Computed values

Calculations on trigonal TiSnS<sub>4</sub> in P3m1 with PET-OMAD-S+D3(BJ) (machine-learned potential) yield a ΔE<sub>f</sub> of -0.99 eV atom⁻¹. Calculations on monoclinic W<sub>2</sub>MoReSe<sub>8</sub> in Pm with PBE+D3(BJ) yield a ΔE<sub>f</sub> of -0.44 eV atom⁻¹.